DFT results

formula & space group & functional & result \\
\hline
orthorhombic AgAu$_4$Ge & Amm2 & DFT (r2SCAN) & Im ε$_{inter}$ at ħω = 0.5 eV 87; Im ε$_{inter}$ at ħω = 0.75 eV 90; Im ε$_{inter}$ at ħω = 1 eV 55; Im ε$_{inter}$ at ħω = 1.25 eV 31; Im ε$_{inter}$ at ħω = 1.5 eV 24; Im ε$_{inter}$ at ħω = 2 eV 15 \\
tetragonal La$_2$PdCu$_3$As$_4$ & P$\bar{4}$m2 & DFT (r2SCAN) & reflectance at 450 nm 51 %; reflectance at 550 nm 51 %; reflectance at 633 nm 52 %; reflectance at 650 nm 52 % \\
cubic ScHfRhCu & F$\bar{4}$3m & DFT (r2SCAN) & average volume per atom 16.9 Å³/atom \\
Ba3Pd7Ge4 & C2/m & DFT (r2SCAN) & nearest-neighbour Pd–Ge distance 2.44 Å; nearest-neighbour Ba–Pd distance 3.23 Å; nearest-neighbour Ba–Ge distance 3.31 Å \\
monoclinic PrEr$_3$S$_6$ & P2$_1$/m & DFT (r2SCAN) & nearest-neighbour Er–S distance 2.63 Å; nearest-neighbour Pr–S distance 2.92 Å \\
orthorhombic Y$_6$CoTe$_2$ & Amm2 & r2SCAN+rVV10 & Y 4d orbital occupancy per atom 2.2; centre of gravity of the occupied Y 4d states with respect to the Fermi energy -1.59 eV; Co 3d orbital occupancy per atom 7.8; centre of gravity of the occupied Co 3d states with respect to the Fermi energy -1.93 eV; Te 5s orbital occupancy per atom 1.6; centre of gravity of the occupied Te 5s states with respect to the Fermi energy -12.57 eV \\
orthorhombic La$_2$SnBi$_5$ & Cmmm & r2SCAN+rVV10 & average volume per atom 30.3 Å³/atom \\
Sc12Fe6Bi & Im-3 & DFT (r2SCAN) & Fermi-level density of states 0.94 per eV per atom \\